DFT results

compound & symmetry & method & result \\
\hline
AuCo₃Zr₆Hf₂ & C222, No. 21 & r2SCAN & Hf 5d electron count per atom (filled states) 3.0; hafnium 5d band centre (filled states only, Fermi level at zero) -1.74 eV; Zr 4d electron count per atom (filled states) 3.1; zirconium 4d band centre (filled states only, Fermi level at zero) -1.58 eV; Co 3d electron count per atom (filled states) 7.9; cobalt 3d band centre (filled states only, Fermi level at zero) -2.01 eV \\
Ag₂KCs₃H₆ & P3̄m1, No. 164 & r2SCAN+rVV10 & H 1s electron count per atom (filled states) 1.5; occupied H 1s band center relative to the valence band maximum -1.99 eV \\
Sn₂Au₃Ag₄ & C2/m, No. 12 & r2SCAN & Ag 4d electron count per atom (filled states) 9.8; silver 4d band centre (filled states only, Fermi level at zero) -4.99 eV; Au 5d electron count per atom (filled states) 9.7; gold 5d band centre (filled states only, Fermi level at zero) -4.73 eV; Sn 5s electron count per atom (filled states) 1.7; tin 5s band centre (filled states only, Fermi level at zero) -7.43 eV \\
C11H10Cl2CuIN2S2 & P-1 & r2SCAN+rVV10 & Cl 3p electron count per atom (filled states) 5.0; occupied Cl 3p band center relative to the valence band maximum -4.61 eV \\